When the Cs2TeCl4Br2(100) surface [I4/mmm, #139] (film 11.3 angstroms in thickness) is calculated with PBEsol, the surface formation energy is 0.08 J m⁻².
When the (001) surface of Sc2Zr2N3 (scandium zirconium nitride) [C2/m, #12] (film 16.3 angstroms in thickness) is calculated with SevenNet-0 (machine-learned potential), the surface formation energy is 1.17 J m⁻².
We ran PET-MAD-S 1.6 (machine-learned potential) on the (110) surface of Y3PdAg2 intermetallic [P4/mmm, #123] (film 10.0 angstroms in thickness) and found that its surface formation energy is 1.04 J m⁻².
When the (101) surface of Rh5Cu intermetallic [P4/mmm, #123] (film 7.8 angstroms in thickness) is calculated with PBEsol, the surface formation energy is 2.65 J m⁻².